Computed values

DD-PBE0 predicts that O interstitial in low-density amorphous InGaZnO₄ (5.53 g/cm³) (Fermi level at the CBM, chemical potential set by ½O₂, site forming a peroxide-type O–O dimer in the 0 charge state, one atom with bond lengths of 1.96 Å to Zn and 2.13 Å to In, the other 2.18, 2.24 and 2.33 Å to In) (remark: a learned potential made the glass; not checked against measurements, and a related check on crystals missed; one site in one model) has a formation energy of the defect in the 0 charge state of 0.49 eV.